Calculated properties

ordered Mo0.25W0.75Te2 (space group Imm2), (010) in-plane biaxial strain of -1% by LAK (remark: doubtful) -> effective mass of electrons 0.45 mₑ
HfNb5CrN7 (space group I4mm) by DFT-PBEsol -> formation energy per atom -1.24 eV/atom
SrO6Br2 (space group C2/c) by DFT-PBEsol -> formation energy per atom -0.82 eV/atom
La2Au2CuPt3 (space group Cm), (001) in-plane biaxial strain of +1.2% by PET-OMat-S (machine-learned potential) -> V/N 21.0 A^3/atom